DFT results

crystal; space group; method; strongest infrared line [cm-1]; strongest infrared line's intensity [km/mol]; total infrared intensity [km/mol]; highest polar longitudinal frequency [cm-1]
BaDy2NiO5; #71; r2SCAN+U and HSE06; 315; 1607; 6355; 807
CoMnP2O7; #1; r2SCAN+U and HSE06; 1068; 1613; 8650; 1219